Relaxed structures from a DFT study of CH3CHCH3 adsorbed on Al/Cu-terminated η2-CuAl(001) (axes b < c < a)

They can include metastable forms and reference structures, such as a clean host or a free molecule. Learned potentials proposed many of the starting structures, and made any amorphous part.

A slab (Al60C3Cu55H7), relaxed in rev-vdW-DF2 with the first 80 atoms held:
125
Lattice="11.861 0 0 -5.7262 10.3872 0 0 0 27.5" pbc="T T F"
Al 3.222 1.439 6
Cu 5.719 1.651 6.026
Al -0.295 3.516 6
Cu 2.202 3.728 6.026
Al 8.048 5.594 6
Cu -1.315 5.806 6.026
Al 4.531 7.671 6
Cu 7.028 7.883 6.026
Al 1.013 9.749 6
Cu 3.511 9.961 6.026
Al 8.217 1.863 6.053
Al 4.699 3.94 6.053
Al 1.182 6.018 6.053
Al -2.335 8.095 6.053
Al 6.008 10.173 6.053
Cu 1.074 1.818 7.314
Cu 9.417 3.895 7.314
Cu 5.9 5.973 7.314
Cu 2.382 8.05 7.314
Cu -1.135 10.128 7.314
Cu 10.333 1.429 7.399
Cu 6.815 3.507 7.399
Cu 3.298 5.584 7.399
Cu -0.219 7.662 7.399
Cu -3.737 9.739 7.399
Al 5.745 1.694 8.638
Al 2.228 3.772 8.638
Al -1.29 5.849 8.638
Al 7.054 7.926 8.638
Al 3.536 10.004 8.638
Al 2.954 0.985 8.86
Al -0.563 3.063 8.86
Al 7.78 5.14 8.86
Al 4.263 7.217 8.86
Al 0.745 9.295 8.86
Al 0.163 0.276 9.083
Al 8.507 2.353 9.083
Al 4.989 4.431 9.083
Al 1.472 6.508 9.083
Al -2.046 8.586 9.083
Cu 7.436 0.541 10.321
Cu 3.919 2.618 10.321
Cu 0.401 4.696 10.321
Cu -3.116 6.773 10.321
Cu 5.227 8.851 10.321
Cu 4.834 0.152 10.406
Cu 1.317 2.229 10.406
Cu -2.201 4.307 10.406
Cu 6.143 6.384 10.406
Cu 2.625 8.462 10.406
Al 9.552 0.107 11.668
Cu 0.189 0.319 11.694
Al 2.686 0.531 11.72
Al 6.035 2.185 11.668
Cu 8.532 2.397 11.694
Al -0.832 2.608 11.72
Al 2.517 4.262 11.668
Cu 5.015 4.474 11.694
Al 7.512 4.686 11.72
Al -1 6.34 11.668
Cu 1.497 6.551 11.694
Al 3.995 6.763 11.72
Al -4.518 8.417 11.668
Cu -2.02 8.629 11.694
Al 0.477 8.841 11.72
Cu 7.404 0.486 12.982
Cu 3.886 2.564 12.982
Cu 0.369 4.641 12.982
Cu -3.148 6.718 12.982
Cu 5.195 8.796 12.982
Cu 4.802 0.097 13.067
Cu 1.284 2.175 13.067
Cu -2.233 4.252 13.067
Cu 6.111 6.33 13.067
Cu 2.593 8.407 13.067
Al 0.214 0.362 14.305
Al 8.557 2.44 14.305
Al 5.04 4.517 14.305
Al 1.523 6.595 14.305
Al -1.995 8.672 14.305
Al 5.791 1.762 14.53
Al 2.267 3.838 14.536
Al -1.25 5.916 14.536
Al 7.091 7.999 14.53
Al 3.544 10.017 14.617
Al 4.318 7.238 14.732
Al 0.737 9.353 14.732
Al 2.984 1.039 14.755
Al -0.531 3.118 14.751
Al 7.812 5.193 14.755
Cu 10.258 1.302 16.051
Cu 6.737 3.376 16.069
Cu 3.214 5.454 16.071
Cu -0.292 7.525 16.071
Cu -3.813 9.607 16.069
Cu 7.722 0.974 16.171
Cu 4.185 3.06 16.177
Cu 0.673 5.156 16.193
Cu -2.858 7.22 16.177
Cu 5.468 9.309 16.171
Al 0.588 0.996 17.12
Al 8.933 3.073 17.119
Al 5.414 5.167 17.112
Al 1.944 7.308 17.109
Al -1.607 9.313 17.112
Cu 4.364 7.4 17.216
Cu 0.856 9.472 17.216
Cu 3.057 1.147 17.262
Al 5.546 1.318 17.31
Cu -0.464 3.23 17.252
Al 2.007 3.39 17.309
Cu 7.872 5.309 17.262
Al -1.517 5.471 17.309
Al 6.82 7.571 17.31
Al 3.398 9.769 17.668
H 11.438 0.736 19.54
H 9.198 2.062 19.542
C 3.699 10.278 19.61
H 7.658 1.19 19.783
H 5.689 9.354 19.781
C 8.731 1.182 20.033
C 5.166 10.291 20.032
H 3.198 9.43 20.12
H 11.005 0.072 21.119
H 8.824 1.361 21.12

A slab (Al60C3Cu55H7), relaxed in rev-vdW-DF2 with the first 80 atoms held:
125
Lattice="11.861 0 0 -5.7262 10.3872 0 0 0 27.5" pbc="T T F"
Al 3.222 1.439 6
Cu 5.719 1.651 6.026
Al -0.295 3.516 6
Cu 2.202 3.728 6.026
Al 8.048 5.594 6
Cu -1.315 5.806 6.026
Al 4.531 7.671 6
Cu 7.028 7.883 6.026
Al 1.013 9.749 6
Cu 3.511 9.961 6.026
Al 8.217 1.863 6.053
Al 4.699 3.94 6.053
Al 1.182 6.018 6.053
Al -2.335 8.095 6.053
Al 6.008 10.173 6.053
Cu 1.074 1.818 7.314
Cu 9.417 3.895 7.314
Cu 5.9 5.973 7.314
Cu 2.382 8.05 7.314
Cu -1.135 10.128 7.314
Cu 10.333 1.429 7.399
Cu 6.815 3.507 7.399
Cu 3.298 5.584 7.399
Cu -0.219 7.662 7.399
Cu -3.737 9.739 7.399
Al 5.745 1.694 8.638
Al 2.228 3.772 8.638
Al -1.29 5.849 8.638
Al 7.054 7.926 8.638
Al 3.536 10.004 8.638
Al 2.954 0.985 8.86
Al -0.563 3.063 8.86
Al 7.78 5.14 8.86
Al 4.263 7.217 8.86
Al 0.745 9.295 8.86
Al 0.163 0.276 9.083
Al 8.507 2.353 9.083
Al 4.989 4.431 9.083
Al 1.472 6.508 9.083
Al -2.046 8.586 9.083
Cu 7.436 0.541 10.321
Cu 3.919 2.618 10.321
Cu 0.401 4.696 10.321
Cu -3.116 6.773 10.321
Cu 5.227 8.851 10.321
Cu 4.834 0.152 10.406
Cu 1.317 2.229 10.406
Cu -2.201 4.307 10.406
Cu 6.143 6.384 10.406
Cu 2.625 8.462 10.406
Al 9.552 0.107 11.668
Cu 0.189 0.319 11.694
Al 2.686 0.531 11.72
Al 6.035 2.185 11.668
Cu 8.532 2.397 11.694
Al -0.832 2.608 11.72
Al 2.517 4.262 11.668
Cu 5.015 4.474 11.694
Al 7.512 4.686 11.72
Al -1 6.34 11.668
Cu 1.497 6.551 11.694
Al 3.995 6.763 11.72
Al -4.518 8.417 11.668
Cu -2.02 8.629 11.694
Al 0.477 8.841 11.72
Cu 7.404 0.486 12.982
Cu 3.886 2.564 12.982
Cu 0.369 4.641 12.982
Cu -3.148 6.718 12.982
Cu 5.195 8.796 12.982
Cu 4.802 0.097 13.067
Cu 1.284 2.175 13.067
Cu -2.233 4.252 13.067
Cu 6.111 6.33 13.067
Cu 2.593 8.407 13.067
Al 0.214 0.362 14.305
Al 8.557 2.44 14.305
Al 5.04 4.517 14.305
Al 1.523 6.595 14.305
Al -1.995 8.672 14.305
Al 5.788 1.761 14.533
Al 2.269 3.84 14.534
Al -1.251 5.917 14.536
Al 7.089 7.997 14.534
Al 3.546 10.017 14.616
Al 4.317 7.236 14.729
Al 0.737 9.353 14.732
Al 2.982 1.04 14.756
Al -0.529 3.119 14.752
Al 7.813 5.192 14.755
Cu 10.258 1.305 16.044
Cu 6.738 3.377 16.069
Cu 3.214 5.453 16.071
Cu -0.294 7.525 16.07
Cu -3.812 9.608 16.068
Cu 7.719 0.974 16.166
Cu 4.187 3.06 16.18
Cu 0.672 5.155 16.193
Cu -2.859 7.221 16.178
Cu 5.47 9.31 16.175
Al 0.588 0.999 17.116
Al 8.933 3.074 17.117
Al 5.415 5.166 17.112
Al 1.941 7.305 17.109
Al -1.607 9.314 17.111
Cu 4.366 7.397 17.21
Cu 0.853 9.471 17.216
Cu 3.059 1.148 17.263
Al 5.551 1.319 17.319
Cu -0.464 3.229 17.257
Al 2.008 3.393 17.308
Cu 7.872 5.31 17.262
Al -1.517 5.472 17.31
Al 6.821 7.575 17.32
Al 3.389 9.766 17.65
H 9.006 2.026 19.471
H 10.564 0.085 19.602
C 3.748 10.268 19.578
H 7.638 1.002 19.975
C 8.732 1.124 20.055
H 4.024 8.175 20.194
H 2.382 8.801 20.453
C 3.452 9.071 20.487
H 8.964 1.36 21.11
H 3.698 9.295 21.541
